When orthorhombic SnPd4Y (space group Pbam) is calculated with r2SCAN, the absorption of a small sphere in water (400 to 700 nm) is 20 μm²/μm³ and the absorption of a small sphere in water (700 to 1350 nm) is 5.8 μm²/μm³.
We ran r²SCAN+rVV10 on Sn3Te2Se (space group C2/c) and found that its bulk modulus is 48 GPa.
When orthorhombic Au5Pd2Y (space group Pbam) is calculated with r2SCAN, the electrons per atom (filled shells, Y 4d) is 2.1, the band centre from the Fermi level (filled shells, Y 4d) is -3.55 eV, the electrons per atom (filled shells, Pd 4d) is 9.4, the band centre from the Fermi level (filled shells, Pd 4d) is -2.57 eV, the electrons per atom (filled shells, Au 5d) is 9.7 and the band centre from the Fermi level (filled shells, Au 5d) is -4.48 eV.
When BaV13O18 (space group P1) is calculated with r²SCAN+U, the hole mass (at 41° from the normal to the ac plane) is 8.4 m_e, the hole mass (at 45° from a) is 17 m_e and the hole mass (at 35° from the normal to the ab plane) is 38 m_e.
When tetragonal Rh2ScSi3 (space group I4/mmm) is calculated with r2SCAN, the bulk modulus is 162 GPa.
When Hf3Zr5N8 (space group R-3m) is calculated with r2SCAN, the field gradient Vzz (Hf) is 1.65 ×10²¹ V/m², the field gradient's asymmetry (Hf) is 0.94, the quadrupole coupling size (Hf) is 134 MHz and the highest NQR line (Hf) is 26.0 MHz.
When monoclinic NbCr3Na2Se8 (space group P2/m) is calculated with HSE06, the calculated band gap is 0.62 eV.
When hexagonal InTi4C2Te (space group P-6m2) is calculated with r2SCAN, the shear modulus is 99.5 GPa, the Young's modulus is 241 GPa, the Poisson ratio is 0.21, the density is 6.29 g/cm³, the hydrostatic bulk modulus is 139 GPa and the universal anisotropy index is 0.01.
When tetragonal Cu2TiSi2 (space group I4/mmm) is calculated with r2SCAN, the resistivity times mean free path along worst axis is 39.3 ×10⁻¹⁶ Ω m².
We ran r²SCAN+U on monoclinic Ta2FeCa2O8 (space group C2/c) and found that its effective density of valence states at 300 K is 8.6e+20 per cm³, its distance to the next valence band of its spin is 0.00 eV and its distance to the valence top of the other spin is 1.04 eV.
When tetragonal Sn2RhBaGe (space group I4mm) is calculated with r2SCAN, the interband ε2 (3 eV) is 13 and the interband ε2 (5 eV) is 7.5.
When Hf3Pd12Zn (space group P4/mmm) is calculated with r2SCAN, the absorption of a small sphere in water (400 to 700 nm) is 8.0 μm²/μm³ and the absorption of a small sphere in water (700 to 1350 nm) is 3.0 μm²/μm³.